Calculated properties

- gaseous GeCl2(NMe3), name: dichloro(trimethylamine)germanium: G0W0@ωB97X-D3(BJ)//ωB97X-D3(BJ) electron binding energy of occupied level 1, numbered downward from the highest with degenerate levels taken together 8.9 eV, electron binding energy of occupied level 2, numbered downward from the highest with degenerate levels taken together 10.5 eV, electron binding energy of occupied level 3, numbered downward from the highest with degenerate levels taken together 10.8 eV, electron binding energy of occupied level 4, numbered downward from the highest with degenerate levels taken together 10.9 eV, electron binding energy of occupied level 5, numbered downward from the highest with degenerate levels taken together 11.5 eV, electron binding energy of occupied level 6, numbered downward from the highest with degenerate levels taken together 11.9 eV
- gaseous AsH(OMe), name: hydrido(methoxo)arsenic: G0W0@ωB97X-D3(BJ)//ωB97X-D3(BJ) (remark: not checked against measurements) electron binding energy of occupied level 1, numbered downward from the highest with degenerate levels taken together 8.2 eV, electron binding energy of occupied level 2, numbered downward from the highest with degenerate levels taken together 10.9 eV, electron binding energy of occupied level 3, numbered downward from the highest with degenerate levels taken together 11.1 eV, electron binding energy of occupied level 4, numbered downward from the highest with degenerate levels taken together 11.3 eV, electron binding energy of occupied level 5, numbered downward from the highest with degenerate levels taken together 11.8 eV, electron binding energy of occupied level 6, numbered downward from the highest with degenerate levels taken together 11.9 eV
- gaseous Ta(NH2)4, name: tetraamidotantalum: G0W0@ωB97X-D3(BJ)//ωB97X-D3(BJ) (remark: not checked against measurements) electron binding energy of occupied level 1, numbered downward from the highest with degenerate levels taken together 5.4 eV, electron binding energy of occupied level 2, numbered downward from the highest with degenerate levels taken together 9.1 eV, electron binding energy of occupied level 3, numbered downward from the highest with degenerate levels taken together 9.6 eV, electron binding energy of occupied level 4, numbered downward from the highest with degenerate levels taken together 10.3 eV, electron binding energy of occupied level 5, numbered downward from the highest with degenerate levels taken together 12.6 eV, electron binding energy of occupied level 6, numbered downward from the highest with degenerate levels taken together 12.9 eV
- gaseous IrOCl4, name: tetrachlorooxoiridium: G0W0@ωB97X-D3(BJ)//ωB97X-D3(BJ) (remark: not checked against measurements) electron binding energy of occupied level 1, numbered downward from the highest with degenerate levels taken together 10.6 eV, electron binding energy of occupied level 2, numbered downward from the highest with degenerate levels taken together 10.8 eV, electron binding energy of occupied level 3, numbered downward from the highest with degenerate levels taken together 11.2 eV, electron binding energy of occupied level 4, numbered downward from the highest with degenerate levels taken together 11.6 eV, electron binding energy of occupied level 5, numbered downward from the highest with degenerate levels taken together 11.7 eV, electron binding energy of occupied level 6, numbered downward from the highest with degenerate levels taken together 11.8 eV
- gaseous ZrI, name: zirconium monoiodide: G0W0@ωB97X-D3(BJ)//ωB97X-D3(BJ) (remark: not checked against measurements; a ground state's spin is unsure) electron binding energy of occupied level 1, numbered downward from the highest with degenerate levels taken together 6.9 eV, electron binding energy of occupied level 2, numbered downward from the highest with degenerate levels taken together 6.9 eV, electron binding energy of occupied level 3, numbered downward from the highest with degenerate levels taken together 9.4 eV, electron binding energy of occupied level 4, numbered downward from the highest with degenerate levels taken together 9.6 eV, electron binding energy of occupied level 5, numbered downward from the highest with degenerate levels taken together 10.3 eV, electron binding energy of occupied level 6, numbered downward from the highest with degenerate levels taken together 20.0 eV
- gaseous POCl3, name: phosphoryl chloride: G0W0@ωB97X-D3(BJ)//ωB97X-D3(BJ) electron binding energy of occupied level 1, numbered downward from the highest with degenerate levels taken together 12.0 eV, electron binding energy of occupied level 2, numbered downward from the highest with degenerate levels taken together 12.5 eV, electron binding energy of occupied level 3, numbered downward from the highest with degenerate levels taken together 13.1 eV, electron binding energy of occupied level 4, numbered downward from the highest with degenerate levels taken together 13.6 eV, electron binding energy of occupied level 5, numbered downward from the highest with degenerate levels taken together 13.9 eV, electron binding energy of occupied level 6, numbered downward from the highest with degenerate levels taken together 15.4 eV
- gaseous AlHF, name: fluorohydridoaluminium: G0W0@ωB97X-D3(BJ)//ωB97X-D3(BJ) (remark: not checked against measurements) electron binding energy of occupied level 1, numbered downward from the highest with degenerate levels taken together 8.8 eV, electron binding energy of occupied level 2, numbered downward from the highest with degenerate levels taken together 12.6 eV, electron binding energy of occupied level 3, numbered downward from the highest with degenerate levels taken together 13.5 eV, electron binding energy of occupied level 4, numbered downward from the highest with degenerate levels taken together 15.0 eV, electron binding energy of occupied level 5, numbered downward from the highest with degenerate levels taken together 16.6 eV, electron binding energy of occupied level 6, numbered downward from the highest with degenerate levels taken together 35.9 eV
- gaseous TaF3Cl, name: chlorotrifluorotantalum: G0W0@ωB97X-D3(BJ)//ωB97X-D3(BJ) (remark: not checked against measurements) electron binding energy of occupied level 1, numbered downward from the highest with degenerate levels taken together 8.6 eV, electron binding energy of occupied level 2, numbered downward from the highest with degenerate levels taken together 12.8 eV, electron binding energy of occupied level 3, numbered downward from the highest with degenerate levels taken together 13.0 eV, electron binding energy of occupied level 4, numbered downward from the highest with degenerate levels taken together 14.0 eV, electron binding energy of occupied level 5, numbered downward from the highest with degenerate levels taken together 15.4 eV, electron binding energy of occupied level 6, numbered downward from the highest with degenerate levels taken together 15.7 eV
- gaseous BF3(py), name: trifluoro(pyridine)boron: G0W0@ωB97X-D3(BJ)//ωB97X-D3(BJ) electron binding energy of occupied level 1, numbered downward from the highest with degenerate levels taken together 10.9 eV, electron binding energy of occupied level 2, numbered downward from the highest with degenerate levels taken together 11.8 eV, electron binding energy of occupied level 3, numbered downward from the highest with degenerate levels taken together 12.7 eV, electron binding energy of occupied level 4, numbered downward from the highest with degenerate levels taken together 13.3 eV, electron binding energy of occupied level 5, numbered downward from the highest with degenerate levels taken together 13.9 eV, electron binding energy of occupied level 6, numbered downward from the highest with degenerate levels taken together 14.4 eV
- gaseous GaMe2(OMe), name: methoxodimethylgallium: G0W0@ωB97X-D3(BJ)//ωB97X-D3(BJ) electron binding energy of occupied level 1, numbered downward from the highest with degenerate levels taken together 10.0 eV
- gaseous GaCl2(NH3), name: amminedichlorogallium: G0W0@ωB97X-D3(BJ)//ωB97X-D3(BJ) (remark: not checked against measurements) electron binding energy of occupied level 1, numbered downward from the highest with degenerate levels taken together 8.0 eV, electron binding energy of occupied level 2, numbered downward from the highest with degenerate levels taken together 10.9 eV, electron binding energy of occupied level 3, numbered downward from the highest with degenerate levels taken together 11.2 eV, electron binding energy of occupied level 4, numbered downward from the highest with degenerate levels taken together 11.3 eV, electron binding energy of occupied level 5, numbered downward from the highest with degenerate levels taken together 11.6 eV, electron binding energy of occupied level 6, numbered downward from the highest with degenerate levels taken together 11.9 eV
- gaseous SnMe2(OMe), name: methoxodimethyltin: G0W0@ωB97X-D3(BJ)//ωB97X-D3(BJ) (remark: not checked against measurements) electron binding energy of occupied level 1, numbered downward from the highest with degenerate levels taken together 7.8 eV, electron binding energy of occupied level 2, numbered downward from the highest with degenerate levels taken together 9.8 eV, electron binding energy of occupied level 3, numbered downward from the highest with degenerate levels taken together 10.0 eV, electron binding energy of occupied level 4, numbered downward from the highest with degenerate levels taken together 10.0 eV, electron binding energy of occupied level 5, numbered downward from the highest with degenerate levels taken together 10.4 eV, electron binding energy of occupied level 6, numbered downward from the highest with degenerate levels taken together 10.5 eV
- gaseous OAc, name: the neutral radical of the acetato ligand: G0W0@ωB97X-D3(BJ)//ωB97X-D3(BJ) (remark: not checked against measurements) electron binding energy of occupied level 1, numbered downward from the highest with degenerate levels taken together 11.4 eV, electron binding energy of occupied level 2, numbered downward from the highest with degenerate levels taken together 11.9 eV, electron binding energy of occupied level 3, numbered downward from the highest with degenerate levels taken together 12.5 eV, electron binding energy of occupied level 4, numbered downward from the highest with degenerate levels taken together 13.0 eV, electron binding energy of occupied level 5, numbered downward from the highest with degenerate levels taken together 14.8 eV, electron binding energy of occupied level 6, numbered downward from the highest with degenerate levels taken together 15.3 eV
- gaseous Zr(NMe2)2(OH)2, name: bis(dimethylamido)dihydroxozirconium: G0W0@ωB97X-D3(BJ)//ωB97X-D3(BJ) (remark: not checked against measurements) electron binding energy of occupied level 1, numbered downward from the highest with degenerate levels taken together 8.0 eV, electron binding energy of occupied level 2, numbered downward from the highest with degenerate levels taken together 8.3 eV, electron binding energy of occupied level 3, numbered downward from the highest with degenerate levels taken together 10.6 eV, electron binding energy of occupied level 4, numbered downward from the highest with degenerate levels taken together 10.8 eV, electron binding energy of occupied level 5, numbered downward from the highest with degenerate levels taken together 11.1 eV, electron binding energy of occupied level 6, numbered downward from the highest with degenerate levels taken together 11.5 eV
- gaseous SiCl(NMe2)2, name: chlorobis(dimethylamido)silicon: G0W0@ωB97X-D3(BJ)//ωB97X-D3(BJ) (remark: not checked against measurements) electron binding energy of occupied level 1, numbered downward from the highest with degenerate levels taken together 7.6 eV, electron binding energy of occupied level 2, numbered downward from the highest with degenerate levels taken together 8.9 eV, electron binding energy of occupied level 3, numbered downward from the highest with degenerate levels taken together 9.2 eV, electron binding energy of occupied level 4, numbered downward from the highest with degenerate levels taken together 9.8 eV, electron binding energy of occupied level 5, numbered downward from the highest with degenerate levels taken together 11.5 eV, electron binding energy of occupied level 6, numbered downward from the highest with degenerate levels taken together 11.7 eV
- gaseous MoH2Cl4, name: tetrachlorodihydridomolybdenum: G0W0@ωB97X-D3(BJ)//ωB97X-D3(BJ) (remark: not checked against measurements) electron binding energy of occupied level 1, numbered downward from the highest with degenerate levels taken together 10.4 eV, electron binding energy of occupied level 2, numbered downward from the highest with degenerate levels taken together 11.3 eV, electron binding energy of occupied level 3, numbered downward from the highest with degenerate levels taken together 11.6 eV, electron binding energy of occupied level 4, numbered downward from the highest with degenerate levels taken together 12.5 eV, electron binding energy of occupied level 5, numbered downward from the highest with degenerate levels taken together 13.1 eV, electron binding energy of occupied level 6, numbered downward from the highest with degenerate levels taken together 13.5 eV